Simulation summary

HSE06-D3(BJ)//r²SCAN+rVV10 run on SiO₂(101) (α-cristobalite, 4.9 Si-H/nm²), reaction MoOCl4 → MoOCl4* (with its Mo=O added across a bond of the surface's Si, which opens), slab cell with a surface area of 1.63 nm² (remark: not checked against measurements) finished: reaction energy from the separated reactants to the adsorbed products = 0.52 eV
rev-vdW-DF2//r²SCAN+rVV10 run on clean (001) surface of silicon with 2×1 periodicity, reaction Si2H6(g) → Si2H5* + H* (dissociative adsorption; Si2H5 goes to the Si atom and H to the As atom) at the two atoms of one dimer (bare Si and bare As), lateral cell area of 2.36 nm² (remark: not checked against measurements; its electronic state is in doubt) finished: reaction energy with the separated reactants as the zero of energy, to the product = -1.13 eV
rev-vdW-DF2 run on elementary step Mo(cyclo[CCHCHCHCHCH])(ads) → Mo(ads) + cyclo[CCHCHCHCHCH](ads) on the Mo(110) surface (remark: this method puts whole depositions too far uphill) finished: reaction energy relative to isolated adsorbed species, without coadsorbate interactions = 0.51 eV
PBE0-D3(BJ) on r²SCAN+rVV10 geometries run on silicon-rich hydrogenated amorphous silicon nitride (SiN:H) with 13% H (modelled as Si52N56H16), reaction Si-H + HF → Si-F + H2 of one molecule with one Si-H bond, lowest found in a search over such bonds (remark: the same calculation in r2SCAN+rVV10 missed its lab check on reaction energies; the glass is a bond-switching model) finished: E(reacted glass) + E(gas-phase by-product) − E(pristine glass) − E(gas-phase reactant) = -1.38 eV
r²SCAN+rVV10//rev-vdW-DF2 run on H atom transfer from adsorbed AlHCl to the Al-terminated θ-CuAl₂(001) surface, leaving AlCl* (remark: this method puts whole depositions too far uphill) finished: reaction energy relative to isolated adsorbed species, without coadsorbate interactions = 0.45 eV
r²SCAN+rVV10 run on hydrogenated amorphous silicon nitride (SiN:H) with 20% H (modelled as Si44N62H26), reaction Si-H + H2O → Si-OH + H2 of one molecule with one Si-H bond, at one 1.48 Å bond picked for a low transition state, with the attacked Si bonded to 1 H and 3 N, and the leaving H to 1 Si (remark: this method missed its lab check on reaction energies; the glass is a bond-switching model) finished: E(reacted glass) + E(gas-phase by-product) − E(pristine glass) − E(gas-phase reactant) = -1.25 eV
RPBE//rev-vdW-DF2 run on AlCl* + H* → Al* + HCl* on the Rh(111) surface (remark: this method puts whole depositions too far uphill) finished: reaction energy relative to isolated adsorbed species, without coadsorbate interactions = 2.31 eV
optB88-vdW//r²SCAN+rVV10 run on non-crystalline HfO₂ with 6.7 surface OH groups per square nanometer, reaction O-H* + AlMe3 → O-AlMe2* + CH4 (AlMe3 = trimethylaluminium), slab cell with a surface area of 1.19 nm² (remark: not checked against measurements; one patch of a glass that a learned potential made) finished: reaction energy from the separated reactants to the adsorbed products = -3.32 eV, reaction energy from the separated reactants to the separated products = -3.06 eV, gaseous product desorption energy = 0.26 eV
rev-vdW-DF2 run on the reaction NCHO* + O* → NCO* + OH* on Cu(111) (remark: not checked against measurements) finished: reaction energy relative to isolated adsorbed species, without coadsorbate interactions = -1.01 eV
PBE0-D3(BJ) on r²SCAN+rVV10 geometries run on amorphous SiCN:H dielectric whose H atomic fraction is 39% (represented by Si₃₆N₂₂C₂₈H₅₄), reaction Si-H + HCl → Si-Cl + H2 of one molecule with one Si-H bond, attack at Si bearing 1 H, 2 N and 1 C, leaving H attached to 1 Si, at one 1.5 Å bond selected for a low-energy TS (remark: the same calculation in r2SCAN+rVV10 missed its lab check on reaction energies; the glass is a bond-switching model) finished: E(reacted glass) + E(gas-phase by-product) − E(pristine glass) − E(gas-phase reactant) = -0.82 eV
RPBE//rev-vdW-DF2 run on reaction Hf(N(CH3)2)(NH)* → Hf(N(CH3)2)N* + H* on Hf/N-terminated HfN(100) (remark: this method puts whole depositions too far uphill; the program warned about an electronic state) finished: reaction energy relative to isolated adsorbed species, without coadsorbate interactions = 0.42 eV
rev-vdW-DF2 run on HN(CH₃)₂* ⟶ N(CH₃)₂* + H* at the Si-terminated (011) facet of RhSi (MnP structure type, lattice constants b < a < c) (remark: not checked against measurements) finished: reaction energy relative to isolated adsorbed species, without coadsorbate interactions = 0.21 eV